Crystal  Case  Method  Remark  Isotropic hyperfine parameter a for ²⁷Al [MHz]  ²⁷Al anisotropic hyperfine constant b (A∥ = a + 2b) [MHz]
sapphire (aluminium oxide)  (N(O)–V(O)) defect complex, charge 0, spin 1/2, about C1 symmetry, nucleus: Al with 5 O at 1.84 to 1.94 Å, 3.39 Å from the atom with the most spin  DD-PBE0 on HSE06 geometries  the isotropic part lacks core polarization  178  14.1